Formula	Space group	Functional	Result
KNaO3Rh	C2/m	r²SCAN	mean atomic volume 12 Å^3/atom
AlAuZn	Fddd	r²SCAN	maximum ρλ over the transport axes 13.0 ×10⁻¹⁶ Ω m²
AgAs2Cs5	R-3m	HSE06	calculated direct band gap 1.93 eV; calculated energy gap including spin-orbit interaction 1.49 eV
MgO4ScV	C2/m	r²SCAN+U shifted to the HSE06 gap	direct absorption onset at α = 1 μm⁻¹ 3.12 eV; calculated offset of the absorption onset above the band gap 0.07 eV; direct absorption onset at α = 10 μm⁻¹ 3.12 eV; direct absorption coefficient at 589 nm 0.00 per μm; ideal PCE at 0.5 μm absorber thickness (direct transitions only) 2.5 %
TaV4B6	Cmmm	r²SCAN	tantalum 5d density of states at the Fermi energy per eV per tantalum atom 0.35; vanadium 3d density of states at the Fermi energy per eV per vanadium atom 0.70; boron 2p density of states at the Fermi energy per eV per boron atom 0.051
Ir3Zr7	P6_3mc	r²SCAN	Im ε_inter at ħω = 3 eV 16; Im ε_inter at ħω = 5 eV 10
Sc4CoGa3	P4/mmm	r²SCAN	plasma energy 3.09 eV; rms Fermi velocity ⟨v_F²⟩^(1/2) 4.65 ×10⁵ m/s; λ × ρ0 26.5 ×10⁻¹⁶ Ω m²; minimum unscreened plasma frequency 1.03 eV; plasma frequency along the direction where it is highest 3.71 eV; ρ0λ along the best axis 18.7 ×10⁻¹⁶ Ω m²
MgAgSb	Pnma	r²SCAN	silver 4d density of states at the Fermi energy per eV per silver atom 0.017; antimony 5s density of states at the Fermi energy per eV per antimony atom 0.002; antimony 5p density of states at the Fermi energy per eV per antimony atom 0.13
Pd2SnTe	P-6m2	r²SCAN	DOS at the Fermi level 0.34 per eV per atom
PdSi2SrZn	I-4m2	r²SCAN	Im ε_inter at ħω = 0.5 eV 24; Im ε_inter at ħω = 0.75 eV 26; Im ε_inter at ħω = 1 eV 20; Im ε_inter at ħω = 1.25 eV 12; Im ε_inter at ħω = 1.5 eV 8.9; Im ε_inter at ħω = 2 eV 9.0
Ag3Al4Sr2Zn	P-4m2	r²SCAN	wavelength of the dip in R(λ) 670 nm; reflectance R(λ_dip) 66 %
FeSc2PuO8	Cmmm	r²SCAN+U	n-type DOS effective mass 18 m₀; NC (300 K) 2e+21 cm⁻³; separation between the lowest conduction band and the next one of the same spin 0.10 eV; effective mass (holes) 3.4 m₀; valence-band density-of-states effective mass 4.3 m₀; effective density of states at the valence band edge at room temperature 2.2e+20 cm⁻³